Computed values

Bi2SnCd (No. 122) by r²SCAN+rVV10 => enthalpy of formation 0.08 eV per atom
LiGeSe2 (No. 12) by r²SCAN => density ρ 3.94 g/cc, signed distance to the hull of all other phases (positive above) 38 meV/atom, cohesive energy 3.33 eV per atom; vs experimental value: LiGeSe2 (triclinic): density 4.255 g/cm³ (calculated from lattice parameters, X-ray)